First-principles data

Calculations on hcp Ni in P63/mmc with PBEsol yield a density of 9.378 g/cm^3, a nearest-neighbor distance averaged over all atoms of 2.443 Å, an a-axis lattice constant of 2.443 Å, a lattice parameter c of 4.020 Å and a shortest Ni nearest-neighbor distance of 2.443 Å. Experiment gives it a = 2.5, c = 4.09 Å (hexagonal, condensed from nickel vapour). Experiment gives Ni (Fm-3m) a density of 8.9 g/cm³ (fibre). With PBE, we obtain for LuNbO₄ in #115 a density of 7.970 g/cm^3, a nearest-neighbor distance averaged over all atoms of 2.076 Å, an a-axis lattice constant of 3.574 Å, a lattice parameter c of 5.413 Å and an average Lu-site bond length (4 nearest neighbors) of 2.146 Å. With rVV10, we obtain for HgBeS₂ in #187 a density of 5.597 g/cm^3, a nearest-neighbor distance averaged over all atoms of 2.208 Å, an a-axis lattice constant of 3.733 Å, a lattice parameter c of 13.46 Å and an average Hg-site bond length (3 nearest neighbors) of 2.684 Å. Calculations on ordered Hg₀.₅Zn₀.₅S₀.₅Se₀.₅ in #156 with PBE yield a density of 6.210 g/cm^3, a nearest-neighbor distance averaged over all atoms of 2.490 Å, an a-axis lattice constant of 4.114 Å and an average Hg-site bond length (4 nearest neighbors) of 2.624 Å.